DFT results

1. strontium copper arsenide SrCu₄As₃ in P4/mmm, No. 123, (101) surface: DFT-r2SCAN work function 3.01 eV
2. A15 Mo₃Ge (100) surface: DFT-r2SCAN work function 4.34 eV
3. intermetallic LiCo₂Ga₃ (112̄0) surface in P3̄m1, No. 164: DFT-r2SCAN work function 3.63 eV
4. intermetallic HfCu (001) surface in P4/nmm, No. 129: DFT-r2SCAN work function 4.46 eV
5. intermetallic Re₃Ni (111) surface in Pm3̄m, No. 221, without spin polarization: DFT-r2SCAN work function 5.41 eV
6. yttrium germanide YGe₃ in Cmcm, No. 63, (130) surface: DFT (LDA) work function 4.22 eV
7. TaSi2 in I4/mmm, (110) surface: DFT-PBEsol work function 4.14 eV; vs experiment: TaSi2 (P6222): work function 4.71 eV (298 K)
8. intermetallic CoAl₂ (111) surface in Fm3̄m, No. 225, without spin polarization: DFT-r2SCAN work function 4.30 eV
9. magnesium silver boride Mg₂AgB₃ in Cmcm, No. 63, (190) surface: DFT-r2SCAN work function 3.86 eV
10. AlGe₃O₈ (100) surface in Cmmm, No. 65: r2SCAN+rVV10 work function 8.48 eV
11. zirconium tantalum nitride ZrTa₂N in P4/nmm, No. 129, (001) surface: DFT-r2SCAN work function 2.89 eV
12. Zr9S in Fddd, (011) surface: DFT-r2SCAN work function 3.68 eV